Calculated properties

We ran PBEsol at r²SCAN's lattice on interstitial P in zinc-blende InP [F-43m] (charge -1, C2 symmetry, local vibrational mode: the highest of 4 found about its light atoms, mainly a stretch of P-P) (remark: may depend on the cell's size and k-points) and found that its harmonic wavenumber is 453 cm-1.
When the band of the rock of CH3 bonded to two Ru (the higher in wavenumber of 2 such; one mode per cell) at the reacting site after the step AlMe3 → AlMe2* + Me* on Ru(0001) (clean) (1.0 nm² cell) is calculated with rev-vdW-DF2 (remark: such values missed their lab check in r2SCAN+rVV10; the product may have lower forms), the harmonic wavenumber is 771 cm-1.
When the band of the bend of OH bonded to Si (mixed with the Si-O stretch of OH bonded to Si; motion of the slab's own bonds; the lower in wavenumber of 2 such; 4 modes per cell) at the reacting site after the step O-H* + MoOCl4 → O-MoOCl3* + HCl on hydroxylated α-cristobalite SiO2(101) (single silanols, 4.9 OH/nm²) (1.6 nm² cell) is calculated with r²SCAN+rVV10 (remark: such values missed their lab check in r2SCAN+rVV10; the product may have lower forms), the harmonic wavenumber (intensity-weighted mean) is 889 cm-1.
When the band of the Si-H stretch of SiH bonded to three Si (the 2nd highest in wavenumber of 3 such; 2 modes per cell) at the reacting site after the step Si-H* + Ir(acac)3 → Si-Ir(acac)2* + Hacac on H-passivated Si(100)-2×1 surface made up of H–Si–Si–H dimers (1.2 nm² cell) is calculated with rev-vdW-DF2 (remark: the product may have lower forms), the harmonic wavenumber (intensity-weighted mean) is 2138 cm-1.
When the band of the antisymmetric Al-C stretch of CH3 bonded to Al (mixed with the skeletal bend at Al bonded to two C and two O; one mode per cell) at the reacting site before the step O-H* + O-AlMe2* → (O)2AlMe* + CH4 (earlier: AlMe3 monomer binds at O-H and loses Me as CH4) on amorphous InGaZnO4 slab bearing 6.9 OH per square nanometer of surface (1.2 nm² cell) is calculated with PBEsol (remark: such values missed their lab check in r2SCAN+rVV10; one small patch, and a learned potential made the glass), the harmonic wavenumber is 664 cm-1.
We ran RPBE at r²SCAN's lattice on the C_Al–V_Al pair in alpha-Al2O3 [R-3c] (charge +3, C3 symmetry, local vibrational mode: the 2nd highest of 2, mostly of atoms other than the defect's C) (remark: its lab check passed, but had no case like this; the ground state's spin is unsure) and found that its harmonic wavenumber is 1080 cm-1.
When the Cd_Ga–F_i pair in wurtzite GaN (charge -1, C1 but nearly Cs symmetry, local vibrational mode: the 8th highest of 8, in a phonon gap) is calculated with r2SCAN (remark: its lab check passed, but had no case like this), the harmonic wavenumber is 376 cm-1.
When the band of the bend of CH bonded to two C and Rh (mixed with the C-C stretch of CH bonded to two C and Rh; the highest in wavenumber of 6 such; 2 modes per cell) at the reacting site after the step RuCp2 → Ru(C5H5)* + C5H5* on Rh(111) (clean) (1.0 nm² cell) is calculated with PBEsol (remark: such values missed their lab check in r2SCAN+rVV10; the product may have lower forms), the harmonic wavenumber (intensity-weighted mean) is 1329 cm-1.
When the band of the antisymmetric C-H stretch of CH3 bonded to Ir (2 modes per cell) at the reacting site before the step Me* → CH2* + H* (earlier: Me is adsorbed alone) on Ir(111) (clean) (1.0 nm² cell) is calculated with PBEsol (remark: such values missed their lab check in r2SCAN+rVV10), the harmonic wavenumber (intensity-weighted mean) is 3041 cm-1.
We ran r2SCAN on the C_O–La_Zr pair in monoclinic ZrO2 (charge +3, at a 3-fold site of O, C1 symmetry, local vibrational mode: the highest of 3) (remark: its lab check passed, but had no case like this; the structure may be metastable in r2SCAN) and found that its harmonic wavenumber is 1289 cm-1 and its harmonic wavenumber (¹³C in place of ¹²C at the defect's C) is 1259 cm-1.
When the band of the antisymmetric N-C stretch of CH3 bonded to N (mixed with the rock of CH3 bonded to N; the lower in wavenumber of 2 such; one mode per cell) at the reacting site before the step SiMe3* → SiMe2* + Me* (earlier: SiMe3(NMe2) dissociates at its bond to NMe2) on bare Al(111) (1.1 nm² cell) is calculated with rev-vdW-DF2 (remark: such values missed their lab check in r2SCAN+rVV10), the harmonic wavenumber is 1013 cm-1.
When the band of the Si-N stretch of NH2 bonded to Si (3 modes per cell) at the reacting site after the step N-H* + HfBr4 → N-HfBr3* + HBr on β-Si3N4(0001) with 6.0 NH2 and 6.0 NH per nm² (1.5 nm² cell) is calculated with r²SCAN+rVV10 (remark: such values missed their lab check in r2SCAN+rVV10; the product may have lower forms; less sure, as it couples to atoms that were held), the harmonic wavenumber (intensity-weighted mean) is 855 cm-1 and the harmonic wavenumber with D in place of H is 812 cm-1.